Calculated properties

diffusion of the pair of substitutional Al and a vacancy on Ta sites along the (0001) twin boundary in WC-type TaN | GGA-PBEsol (remark: not checked against measurements; not relaxed in its magnetic state) | segregation energy of the defect from the TaN lattice interior (negative = trapped at the boundary): -1.42 eV